First-principles data

W(110) (clean surface), reaction HfCp(NMe2)3 → C11H22HfN3* + H* (by C-H scission; HfCp(NMe2)3 = (cyclopentadienyl)tris(dimethylamido)hafnium) at a full inhibitor layer of CF3COOH (bound by CF3COOH → C2OF3* + O* + ½ H2; 3.4 per nm²), 1.48 nm² cell by r2SCAN+rVV10 -> reacting C···H separation at the transition state 1.35 Å, reacting H···W separation at the transition state 2.20 Å, reacting C···W separation at the transition state 3.37 Å
bare Ru(0001), reaction Ru(EtCp)2 → C14H17Ru* + H* (by C-H scission; Ru(EtCp)2 = bis(ethylcyclopentadienyl)ruthenium) at a full inhibitor layer of bis(dimethylamino)dimethylsilane (bound by SiMe2(NMe2)2 → SiC6H17N2* + ½ H2; 1.9 per nm²), less one molecule per cell,, 1.57 nm² cell by r2SCAN+rVV10 (remark: an unconfirmed saddle) -> reacting C···H separation at the transition state 1.43 Å, reacting H···Ru separation at the transition state 1.72 Å, reacting C···Ru separation at the transition state 2.21 Å
Mo(110) (clean surface), reaction Mo(C6H6)2 → C12H11Mo* + H* (by C-H scission) at a full inhibitor layer of aniline (bound by aniline → C6H6N* + ½ H2; 2.6 per nm²), 1.54 nm² cell by r2SCAN+rVV10 (remark: an unconfirmed saddle; the inhibitors move aside, over an unknown barrier) -> reacting C···H separation at the transition state 1.35 Å, reacting H···Mo separation at the transition state 1.88 Å, reacting C···Mo separation at the transition state 2.54 Å
bare Cu(111), reaction HfCp(NMe2)3 → C11H22HfN3* + H* (by C-H scission; HfCp(NMe2)3 = (cyclopentadienyl)tris(dimethylamido)hafnium) at a full inhibitor layer of ethanol (bound by EtOH → C2H5O* + ½ H2; 4.7 per nm²), 1.48 nm² cell by r2SCAN+rVV10 (remark: the inhibitors move aside, over an unknown barrier) -> reacting C···H separation at the transition state 2.07 Å, reacting H···Cu separation at the transition state 1.75 Å, reacting C···Cu separation at the transition state 3.13 Å
bare TiN(100), reaction Mo(PhEt)2 → C16H19Mo* + H* (by C-H scission, on the surface's metal atoms; Mo(PhEt)2 = bis(ethylbenzene)molybdenum) at a full inhibitor layer of pyridine (bound by pyridine → C5H4N* + ½ H2; 4.5 per nm²), 1.78 nm² cell by r2SCAN+rVV10 (remark: its electronic state is in doubt; other bonds change too; the inhibitors move aside, over an unknown barrier) -> reacting C···H separation at the transition state 1.80 Å, reacting H···Ti separation at the transition state 2.64 Å, reacting C···Ti separation at the transition state 2.68 Å